Simulation summary

| compound | case | method | result |
|---|---|---|---|
| the fifth transition state in the aqueous oxidation of the Ge-Te bond of GeH2(OH)-TeGeH3 (a cluster model of GeTe) by H2O2 | 3 further explicit waters, etchant at 1 mol/L, multistep oxidation; at this point: Ge-O forms, Ge-Te breaks and Te-O breaks | ωB97M-V/SMD//B3LYP-D4 | Ge-Te Wiberg bond order (bond to the leaving group) 0.74; intrinsic atomic orbital charge on the central Ge 0.86 e; intrinsic atomic orbital charge on the leaving Te 0.81 e; Ge-O Wiberg bond order (forming bond) 0.35 |
| second intermediate in the aqueous oxidation of the Ge-Te bond of GeH2(OH)-TeGeH3 (a cluster model of GeTe) by H2O2 | 3 further explicit waters, etchant at 1 mol/L, multistep oxidation; at this point: with the bond whole after the oxidant has split | ωB97M-V/SMD//B3LYP-D4 | Ge-Te Wiberg bond order (bond to the leaving group) 0.84; intrinsic atomic orbital charge on the central Ge 0.79 e; intrinsic atomic orbital charge on the leaving Te 0.88 e |